Simulation summary

compound; symmetry; theory; bulk modulus [GPa]
RhPt₆Ge; Cmcm; r2SCAN; 241
Ca₄PdO₆; R3̄c; r2SCAN; 120
LuCdAsSe; Pnma; r²SCAN+rVV10; 52
In₂SiO₅; P1̄; r²SCAN+rVV10; 135
Mo5P6; P-62m; r2SCAN; 181
LuZnBe(PO4)F4; I-4m2; r2SCAN; 136
CuTcO4; P-1; r2SCAN; 116
Na₂PtAu₃; R3̄m; r2SCAN; 95
Ti6Hg2O3; P-3m1; r2SCAN; 153
Na₂CeO₃; C2/c; r2SCAN; 69
Sc₈Hf₇WN₁₆; R3̄m; r2SCAN; 248
RbAsS₆; P2₁/m; r²SCAN+rVV10; 14
Ca₈Cd₂As₂S₇; R3̄m; r²SCAN+rVV10; 61
BaCdAlF₇; P2/c; r²SCAN+rVV10; 81
Hg2Ta2O7; C2/c; r2SCAN; 163
Ni₈Al₂P; I4/mmm; r2SCAN; 204